First-principles data

- pyrite-type N2Si, +2.4% uniaxial strain along [001]: HSE12 computed band gap 7.18 eV
- WO2 (space group Fm-3m): HSE06+D3(BJ) computed band gap 0.00 eV
- Ag2AuCu5 (space group Amm2), at 15 GPa: LDA computed band gap 0.00 eV
- Ge2Sn2STe3 (space group Pmmm): HSE06 computed band gap 0.00 eV
- C13H6F4O4Te (space group P2_12_12_1): LDA computed band gap 2.14 eV
- Mg6SnAl (space group P4/mmm), +1% biaxial strain in the (100) plane: HSE06 computed band gap 0.00 eV
- AgFe2Ti3 (space group P4/mmm): OFR2 computed band gap 0.00 eV
- HfMgO6Pb2 (space group F-43m): DD-RSH-CAM computed band gap 3.55 eV
- CaCN2 (space group I-42d): r²SCAN computed band gap 3.98 eV
- silver lanthanum tungstate (LaAgW2O8) (space group I-4), +1.5% uniaxial strain along [110]: r²SCAN computed band gap 3.23 eV
- AlMo8NiTi2 (space group P-1), at 3 GPa: HSE06 computed band gap 0.00 eV
- Co4In3Sn3 (space group P2/c): HSE06 computed band gap 0.00 eV
- Pb3S7Zn4 (space group Cm): HSE06 computed band gap 1.84 eV
- NbO4Rb3 (space group I-42m), +4.5% biaxial strain in the (100) plane: evGW0@r2SCAN computed band gap 5.19 eV
- GaMn4Si3Sr2 (space group Amm2): PBEsol+DMFT computed band gap 0.00 eV
- C12H10Cl2ZnN2O4 (space group P-1), on the lattice of C12H10Cl2HgN2O4: HSE06+D3(BJ) computed band gap 3.91 eV
- C6H8N2O2 (space group P21/c), at 0.5 GPa: HSE06+D3 computed band gap 3.20 eV
- molybdenum trisulphide (MoS3) (space group Pnma), -1.2% biaxial strain in the (001) plane: HSE06 computed band gap 1.44 eV
- KRuO3 (space group P21/c): r2SCAN+D3(BJ)-ATM computed band gap 0.88 eV
- CuNi7PtRu3 (space group Pmmm): r²SCAN computed band gap 0.00 eV
- Sr3V2O8 (space group R-3m), -1.5% biaxial strain in the (0001) plane: HSE06 computed band gap 5.38 eV [lab value: unstrained Sr3V2O8 (rhombohedral, R-3m): optical gap = 3.85 eV (fundamental absorption boundary, optical absorption)]
- Co2Ni7 (space group P-31m): r²SCAN computed band gap 0.00 eV
- CoO2Zn (space group Pmmm): LDA+U computed band gap 1.63 eV
- CdPt6Sc (space group P4/mmm): optB88-vdW computed band gap 0.00 eV